| formula | system | theory | remark | result |
|---|---|---|---|---|
| an O vacancy in amorphous In-Hf oxide (In:Hf = 5:1) | mean over sites | HSE06 hybrid DFT | a learned potential made the glass; not checked against measurements; the RPA puts such levels lower in energy; leaves out sites that trap nothing, so probably too deep for the whole film; some of its traps are shallow in r2SCAN, and may ionise in a larger cell | (2+/0) transition level below the conduction band -0.43 eV; (+2/0) charge transition level below the conduction band minimum, after any downhill hop in each charge state -0.58 eV; +2/0 transition level below the conduction band, with both charges kept at one site -0.04 eV |
| clean (110) surface of tantalum | Cl atom (bonded to 3 Ta of the surface) of the adsorbed product of the step SiH2Cl2 → SiH2Cl* + Cl*, surface coverage 0.81 nm⁻² | r²SCAN ΔSCF on r²SCAN+rVV10 geometries | not checked against measurements; the product may have lower forms | ΔBE(Cl 2p3/2) vs. Cl bonded to Si in SiH2Cl2(g) (adsorbate-free surface work function Φ added) -1.83 eV; Cl 2p3/2 BE shift, initial-state part (adsorbate-free surface WF added, reference: Cl bonded to Si in gas-phase SiH2Cl2) 1.46 eV; Cl 2p3/2 BE shift due to final-state effects, referenced to Cl bound to Si in SiH2Cl2 vapor (WF of the adsorbate-free surface added to the BE) -3.29 eV |
| monoclinic hafnia | pair made of a N-on-O substitution and a vacant O site, 3-fold Hf-coordinated O site (mean distance 2.08 Å) and 3-fold Hf-coordinated O site (mean distance 2.08 Å), total magnetic moment 0 μB for q = +3 and 1 μB for q = +2, metastable configuration for q = +3 | HSE06 hybrid DFT | a lower electronic state was found; one charge is never the lowest (negative U); such energies were too low in their lab check | Eem^vert (e⁻ capture, initial q = +3) 0.75 eV |
| amorphous Ga-Zn-O with Ga:Zn = 1:1 | 36 Zn atoms, no defects, quench #5 | r2SCAN meta-GGA | not checked against measurements; a learned potential made the glass | mean initial-state ΔEB(Zn 1s) for the 3 sites with Zn–O coordination number 3 (zero at the mean of all Zn sites) 0.64 eV; mean initial-state ΔEB(Zn 1s) for the 26 sites with Zn–O coordination number 4 (zero at the mean of all Zn sites) -0.06 eV; mean initial-state ΔEB(Zn 1s) for the 6 sites with Zn–O coordination number 5 (zero at the mean of all Zn sites) -0.03 eV |
| perovskite RbNbO3 | stress-free, space group Amm2 | r²SCAN+rVV10 | not checked against measurements; the perovskite cell is probably only metastable; one mode may be slightly unstable | Nb effective coordination number 4.7; largest niobium shift from the ideal position 0.24 Å; largest oxygen shift from the ideal position 0.05 Å |
| binding of the CH2N5⁻ anion to [Co(CH2N5)(H2O)5]²⁺ yielding [Co(CH2N5)(CH3N5)(OH)(H2O)3]⁺ + H2O in water | ligand, in any protonation state: 5-aminotetrazolate | r²SCAN-D4/SMD//B3LYP-D4 with no outer waters | the same calculation in ωB97M-V/SMD missed its lab check; the method's mean absolute error on like measurements is 10.1 log units; a ligand is largely a radical, so the oxidation state is only formal | decadic logarithm of the complexation constant at 25 °C 18.2 |
| bare AlN(10-10) | ordered monolayer of the sulfonic acid C6H6O3S (R-SO3H → RSO3* + H*, R = phenyl, H* on a surface anion), 2.59 molecules per nm², 2 per cell | rev-vdW-DF2 | this kind of calculation missed its lab check; such tilts were far too large | avg. tail tilt vs. surface normal 59.5 ° |
| (N_O + H) near the a-SiO2/a-InGaZnO4 interface (model 2) | 6.4 Å deep in a-InGaZnO4, measured from interface 1 | HSE06 hybrid DFT | one site in one model; a metastable level; the glass itself may hold the carrier; this method missed its lab check | trap energy ET − EV for the +2/+1 transition, with respect to the a-InGaZnO4 valence band 0.66 eV |
| an extra O atom in amorphous Ru46W28N26 | in one cell, at the most stable site, with nearby atoms W 1.95, W 2.11, W 2.15 Å away, without zero-point energy | RPBE on rescaled r²SCAN geometries | not checked against measurements; a site's energy may be too low, if the glass itself settled; a most stable site has a host atom moved to another place, and a lower one may have been missed; a learned potential made the glass | dissolution energy per atom from gaseous triplet O2 at the most stable site -1.89 eV |
| (110) face of GaAs with no preadsorbed species | etch step (*AsH)(*Br)2GaBr → the surface without it + GaBr3(g) (GaBr3 leaving; once the site has reacted with 3 HBr), 1.35 nm² surface cell | rev-vdW-DF2//r²SCAN+rVV10 | not checked against measurements; no saddle was found | activation energy 1.31 eV |
| clean (111) surface of palladium | C atom (bonded to H, N and C, and to Pd of the surface; one of 2 alike) of intact adsorbed pyridine, surface coverage 0.95 nm⁻² | r²SCAN on r²SCAN+rVV10 geometries | - | Bader atomic charge q(C) in the electronic ground state 0.45 e; final-state Bader charge of C, including the core-hole charge -0.76 e; core-hole-induced increase in the adsorbate's Bader electron count (overestimates CT) 0.82 |
| amorphous In2O3 | O atom (neighbours In at 2.17 Å (which has 5 O), In at 2.18 Å (6 O), In at 2.25 Å (6 O), In at 2.31 Å (7 O)), defect-free, quenched sample 6, 1 eV broadening, energy scale calibrated to ZnO's measured peak | LAK with a full core hole on r²SCAN geometries | such values missed their lab check; a learned potential made the glass | rising-edge energy at 0.25 Mb in the O K-edge absorption spectrum 531.47 eV; centre of gravity of the oxygen K-edge X-ray absorption spectrum over 528–548 eV 538.21 eV; O K-edge XANES peak energy (peak 1 of 3) 533.4 eV; O K-edge absorption peak energy (2nd of 3 peaks) 539.1 eV; energy of the 3rd of 3 peaks in the O K-edge XAS spectrum 547.3 eV |